DFT results

compound, symmetry, system, method, remark, surface energy [J/m²]
Al1 Au1(100) surface, P21/m, Al termination above Au, DFT (r2SCAN), -, 1.30
rocksalt CsH(111) surface, Fm-3m, a half layer of H termination above Cs, r2SCAN+rVV10, -, 0.40
DyCrO4, I41/amd, "(110) surface, ending in 2 O over DyCr", DFT (r2SCAN), -, 0.83
Se1 Te1(001) surface, I4/mmm, Se termination above Te, r2SCAN+rVV10, -, 0.26
Nb1 W5(010) surface, Cmmm, a half layer of NbW termination above 2 W, DFT (r2SCAN), -, 4.06
As2 Pt1 Rb2(010) surface, Cmcm, Rb termination above 2 As, r2SCAN+rVV10, "The ionisation energy lies outside the usual range, so it may be wrong", 0.32
LaIr3, R-3m, "(10-11) surface, ending in half a plane of La over Ir", DFT (r2SCAN), -, 1.80
Ge1 Te1(101) surface, Pnma, Ge termination above Ge, r2SCAN+rVV10, -, 0.37
Ag3 Bi1 Cd2 O6(001) surface, C2/m, a half layer of Ag termination above 3 O, DFT (r2SCAN), -, 1.06
Al18 Mg3 Mn2(110) surface, Fd-3m, a half layer of MgMn termination above 2 Al, DFT (r2SCAN), -, 1.13
Ag2 Hg1 Se4 Sn1(100) surface, Pmn21, Ag (out of AgSe) termination above Se (out of AgSe) and HgSnSe2, r2SCAN+rVV10, -, 0.45
L12 ZrIr3(110) surface, -, a half layer of Ir termination above ZrIr, DFT (r2SCAN), -, 2.87